DFT results

When an O atom (bonded to 2 In, 1 Ga and 1 Zn; 3.21 Å from the defect) at an O vacancy holding one H (charge +1; as H on metal; the missing O was bonded to 2 Ga and 1 Zn; nearest metals Zn at 1.6 Å, Ga at 1.7 Å, Ga at 3.1 Å, Ga at 3.1 Å and Ga at 3.3 Å) in amorphous indium gallium zinc oxide with an atomic ratio of In:Ga:Zn = 1:4:1 is calculated with LAK on r2SCAN geometries (remark: such values missed their lab check; a learned potential made the glass), the quadrupole coupling C_Q of ¹⁷O is 1.73 MHz.